Computed values

Crystal, Space group, Functional, Result
C10H10AuN2O2S8, P21/c, r2SCAN+rVV10, states at the Fermi level per eV per atom of its element (N 2p) 0.059; states at the Fermi level per eV per atom of its element (H 1s) 0.002; states at the Fermi level per eV per atom of its element (Au 5d) 0.085; states at the Fermi level per eV per atom of its element (C 2p) 0.12; states at the Fermi level per eV per atom of its element (O 2p) 0.012; states at the Fermi level per eV per atom of its element (S 3p) 0.33
CoNi₂As₄, C2/m, DFT-r2SCAN, states at the Fermi level per eV per atom of its element (Co 3d) 0.63; states at the Fermi level per eV per atom of its element (Ni 3d) 0.38; states at the Fermi level per eV per atom of its element (As 4s) 0.031; states at the Fermi level per eV per atom of its element (As 4p) 0.29
Ba₃Ru₂O₇, I4/mmm, DFT-r2SCAN, states at the Fermi level per eV per atom of its element (Ba 5d) 0.021; states at the Fermi level per eV per atom of its element (Ru 4d) 0.67; states at the Fermi level per eV per atom of its element (O 2p) 0.080
Ag₂GaBi, R3̄m, DFT-r2SCAN, states at the Fermi level per eV per atom of its element (Ag 4d) 0.062; states at the Fermi level per eV per atom of its element (Ga 4s) 0.11; states at the Fermi level per eV per atom of its element (Ga 4p) 0.33; states at the Fermi level per eV per atom of its element (Bi 6s) 0.031; states at the Fermi level per eV per atom of its element (Bi 6p) 0.68
TaPd₅, Cmmm, DFT-r2SCAN, states at the Fermi level per eV per atom of its element (Ta 5d) 0.79; states at the Fermi level per eV per atom of its element (Pd 4d) 0.25
Hf₃Zn₇Al₂, R3̄m, DFT-r2SCAN, states at the Fermi level per eV per atom of its element (Hf 5d) 0.97; states at the Fermi level per eV per atom of its element (Zn 3d) 0.014; states at the Fermi level per eV per atom of its element (Al 3p) 0.24
Sr₃Nb₅O₁₅, P4/mbm, DFT-r2SCAN, states at the Fermi level per eV per atom of its element (Sr 4d) 0.009; states at the Fermi level per eV per atom of its element (Nb 4d) 0.46; states at the Fermi level per eV per atom of its element (O 2p) 0.015
Ti5Nb2Mo5, C2/m, DFT-r2SCAN, states at the Fermi level per eV per atom of its element (Ti 3d) 0.98; states at the Fermi level per eV per atom of its element (Nb 4d) 0.68; states at the Fermi level per eV per atom of its element (Mo 4d) 0.69
Na₅TeO₆, C2/m, DFT-r2SCAN, states at the Fermi level per eV per atom of its element (Te 5s) 0.00; states at the Fermi level per eV per atom of its element (Te 5p) 0.001; states at the Fermi level per eV per atom of its element (O 2p) 1.08
Y₂Cu₃Zn, Cm, DFT-r2SCAN, states at the Fermi level per eV per atom of its element (Y 4d) 1.07; states at the Fermi level per eV per atom of its element (Cu 3d) 0.082; states at the Fermi level per eV per atom of its element (Zn 3d) 0.010
Ti₄MnIr₅, P4/mmm, DFT-r2SCAN, states at the Fermi level per eV per atom of its element (Ti 3d) 0.95; states at the Fermi level per eV per atom of its element (Mn 3d) 0.16; states at the Fermi level per eV per atom of its element (Ir 5d) 0.52
La₂Rh₂Al, Cmce, DFT-r2SCAN, states at the Fermi level per eV per atom of its element (La 5d) 0.96; states at the Fermi level per eV per atom of its element (La 4f) 0.12; states at the Fermi level per eV per atom of its element (Rh 4d) 0.41; states at the Fermi level per eV per atom of its element (Al 3p) 0.82